## GeBi2Te4 in R3m, #160, 2D sheet, number of layers: 1
HSE06 results
remark: doubtful
electron affinity χ: 4.86 eV

## La4Mn3Co5Ge4 in R3m, #160
LDA results
magnetization M: 0.38 Bohr magnetons per atom

## CoCu in P-6m2, #187
PBE results
formation enthalpy: 0.15 eV per atom

## ordered Mo0.5W0.5S0.5Se1.5 in P3m1, #156, neutral S-on-W antisite, calculated in a cell of 24 atoms
PBE+D3(BJ) results
remark: doubtful: the moment doesn't fit the electron count, so bands are partly filled on this k-mesh
calculated HOMO-LUMO energy gap ΔEHL: 0.000 eV

## ordered Ge0.1Si0.9 in R3m, #160
PET-MAD-S 1.6 (machine-learned potential) results
compression modulus: 86 GPa

## Nb5Te2S2 in C2/m
LAK results
average DOS within approximately ±0.4 eV of the Fermi level: 0.501 states/eV per atom

## (11-20)-oriented layered LiTiO2 surface, 8.6 Å thick film
PBEsol results
mean nearest-neighbor separation: 1.958 Å
slab thickness between the outermost nuclei: 7.112 Å
closest atom–atom distance: 1.873 Å

## (11-20)-oriented wurtzite aluminum phosphide surface in P63mc, #186, 7.7 Å thick film
HSE06 results
electron affinity χ: 3.75 eV

## NaLiCO3 (lithium sodium carbonate) in C2/m, #12
PBEsol results
remark: doubtful
hole effective mass (harmonic mean over directions): 2.394 m₀

## Mg3Se2Te in P-3m1
PBEsol results
calculated largest spacing between adjacent energy levels near the Fermi level: 0.451 eV
calculated HOMO-LUMO energy gap ΔEHL: 0.451 eV

## Ga5BAs6 in P31m, #157
MACE-MPA-0 (machine-learned potential) results
mixing energy relative to BAs and GaAs in the P63mc structure: 84.58 meV atom⁻¹

## (11-20)-oriented ordered AlP0.5As0.5 surface in P3m1, #156, 7.9 Å thick film
HSEsol results
calculated smallest direct gap: 2.468 eV